Simulation summary

ScGa2BN4 (space group Cm) | DFT (PBEsol) | mean distance from the Sc site to its 4 nearest neighbours 2.017 Å
Al2ScLaO6 (space group I-42m) | DFT (PBEsol) (remark: doubtful) | mean distance from the Sc site to its 4 nearest neighbours 2.165 Å
AlGa2ScO6 (space group Cm) | DFT (PBE) | mean distance from the Sc site to its 4 nearest neighbours 1.956 Å
Sc2Ca3N4 (space group C2/c) | DFT (PBE) | mean distance from the Sc site to its 4 nearest neighbours 2.136 Å